Simulation summary

When HfSnF6 in Fm-3m is calculated with r²SCAN, the mean Bader charge (Hf) is 2.92 e, the mean Bader charge (Sn) is 1.75 e and the mean Bader charge (F) is -0.78 e.

When PaZrMoO<sub>6</sub> in P-31c is calculated with r2SCAN+U shifted to the HSE06 gap, the refractive index at 589 nm (across c) is 2.39 and the refractive index at 589 nm (along c) is 2.17.